Simulation summary

- Sr3MgPtO6 (R-3c): DFT-r2SCAN net magnetic moment μ 0.00 μB per atom
- MnGeSi2N5 (P21/c): DFT-r2SCAN crystallographic density D_x 4.17 g/cm3, cohesive energy E_c 5.28 eV/atom
- NiZrWN4 (P4122): DFT-r2SCAN crystallographic density D_x 7.94 g/cm3, cohesive energy E_c 6.08 eV/atom
- FeSnSe3 (P21/m): r2SCAN+rVV10 crystallographic density D_x 5.49 g/cm3, energy relative to competing phases 58 meV per atom, cohesive energy E_c 3.67 eV/atom, N(E_F) 0.32 per eV per atom
- Cr2TcO6 (P42/mnm): r2SCAN+U formation enthalpy -2.05 eV/atom
- AgScZrTe4 (P2/m): r2SCAN+rVV10 net magnetic moment μ 0.00 μB per atom
- YMoSe3 (C2/m): DFT-r2SCAN formation enthalpy -1.34 eV/atom
- Ti4RuGe (Pm): DFT-r2SCAN maximum on-site magnetic moment 0.62 μ_B, saturation magnetisation μ_0M_s 0.00 T, Fermi-level spin polarization magnitude 0.00 %, ferromagnetic stabilization energy relative to the lowest competing magnetic order -22 meV per magnetic atom
- alpha-CF4: G0W0 with the Bethe-Salpeter equation (from r2SCAN) calculated G0W0+BSE optical gap 12.29 eV, G0W0-BSE energy of the first direct exciton 12.36 eV, calculated binding energy of the exciton associated with the optical gap 3.15 eV
- Cs2ZnGe4S10 (I-4), start: r²SCAN: GW (G₀W₀@r2SCAN) calculated bandgap 4.48 eV
- AsTe (P21/c): r2SCAN+rVV10 B_0 18 GPa
- K3LiSiO4 (P21/c), (10-1) face: DFT-r2SCAN γ_surf 0.48 J/m^2
- FeBrCl2 (C2/c), (001) face: r2SCAN+U+rVV10 γ_surf 0.16 J/m^2
- TiTcO4 (I41md): DFT-r2SCAN crystallographic density D_x 5.40 g/cm3, cohesive energy E_c 6.20 eV/atom
- ZrF4 (P-1), without spin polarization: r2SCAN+rVV10 crystallographic density D_x 4.01 g/cm3, cohesive energy E_c 5.89 eV/atom; vs measured: ZrF4 (C2/c): cohesive energy = 5.85 eV per atom (heats of formation); ZrF4 (monoclinic, C2/c): density = 4.6 g/cm³ (single crystal)
- HfZr3Re6Zn2 (P3m1): DFT-r2SCAN formation enthalpy -0.40 eV/atom
- ZnAl2SiN4 (Pc): DFT-r2SCAN mean atomic volume 10.3 A^3/atom
- Mo2O3 (Pbcn), double counting: following, bands: r2scan, kelvin: 600: r2SCAN+DMFT at 600 K with no U on the anions, paramagnetic paramagnetic DMFT band gap 0.0 eV, largest PM-state long-lived site magnetic moment along one axis calculated with DMFT 2.05 μ_B, largest unscreened (instantaneous) local moment along one axis within DMFT 2.47 μ_B
- Au4Bi2S (P21/m): r2SCAN+rVV10 mean atomic volume 21.9 A^3/atom
- Fe3Pd2Sb10 (P21212): r2SCAN+rVV10 maximum on-site magnetic moment 1.51 μ_B, saturation magnetisation μ_0M_s 0.00 T, Fermi-level spin polarization magnitude 0.00 %, ferromagnetic stabilization energy relative to the lowest competing magnetic order -41 meV per magnetic atom
- Ag5BiSeS3 (Cmc21): r2SCAN+rVV10 net magnetic moment μ 0.00 μB per atom
- WNi3P4 (P-6m2): r2SCAN+rVV10 formation enthalpy -0.43 eV/atom
- BaSe2S (Cmm2), (110) face: r2SCAN+rVV10 γ_surf 0.55 J/m^2
- RbB2F7 (C2): G₀W₀@r2SCAN calculated minimum direct gap minus fundamental gap from G0W0, excluding exciton binding 0.00 eV